First-principles data

r²SCAN gives Au7GaBi2 [P-4m2] a unscreened plasma energy of free electrons of 4.57 eV, a least unscreened plasma energy over polarisations of 3.23 eV, a lowest plasmon of 10.43 eV, a plasmonic quality −ε1/ε2 at 633 nm of 0.75, a sunlight absorbed by an opaque piece of 28 % and a daylight through a 10 nm film of 22 %.

r²SCAN gives Sc4MgAgAl2 [R-3m] a unscreened plasma energy of free electrons of 2.72 eV, a lowest plasmon of 13.00 eV, a plasmonic quality −ε1/ε2 at 633 nm of 0.08, a sunlight absorbed by an opaque piece of 45 %, a daylight through a 10 nm film of 26 % and a width of hyperbolic range of 0.00 eV.

r²SCAN predicts that Ca4Ag2AuIn [R-3m] has a unscreened plasma energy of free electrons of 3.58 eV, a least unscreened plasma energy over polarisations of 3.47 eV, a lowest plasmon of 10.56 eV, a plasmonic quality −ε1/ε2 at 633 nm of 1.5, a sunlight absorbed by an opaque piece of 30 % and a daylight through a 10 nm film of 61 %.

r²SCAN gives TaPt5 [Cmmm] a unscreened plasma energy of free electrons of 4.54 eV, a least unscreened plasma energy over polarisations of 3.68 eV, a lowest plasmon of 13.21 eV, a sunlight absorbed by an opaque piece of 39 %, a daylight through a 10 nm film of 14 % and a width of hyperbolic range of 0.00 eV.

r²SCAN gives ordered Hf0.5Zr0.5Pd [Pmc2_1] a unscreened plasma energy of free electrons of 2.91 eV, a least unscreened plasma energy over polarisations of 2.80 eV, a lowest plasmon of 12.84 eV, a plasmonic quality −ε1/ε2 at 633 nm of 0.11, a sunlight absorbed by an opaque piece of 44 % and a daylight through a 10 nm film of 28 %.

r²SCAN predicts that Y3Pd13B2 [P6/mmm] has a unscreened plasma energy of free electrons of 3.89 eV, a least unscreened plasma energy over polarisations of 3.68 eV, a plasmonic quality −ε1/ε2 at 633 nm of 0.33, a sunlight absorbed by an opaque piece of 38 %, a daylight through a 10 nm film of 27 % and a width of hyperbolic range of 0.00 eV.

r²SCAN gives Ca2Ir4GaGe3 [P-4m2] a unscreened plasma energy of free electrons of 4.00 eV, a least unscreened plasma energy over polarisations of 2.89 eV, a lowest plasmon of 18.55 eV, a plasmonic quality −ε1/ε2 at 633 nm of 0.10, a sunlight absorbed by an opaque piece of 41 % and a daylight through a 10 nm film of 28 %.

r²SCAN predicts that YSc3Ag4 [P4/mmm] has a unscreened plasma energy of free electrons of 4.88 eV, a least unscreened plasma energy over polarisations of 4.46 eV, a lowest plasmon of 11.11 eV, a plasmonic quality −ε1/ε2 at 633 nm of 0.37, a sunlight absorbed by an opaque piece of 40 % and a daylight through a 10 nm film of 51 %.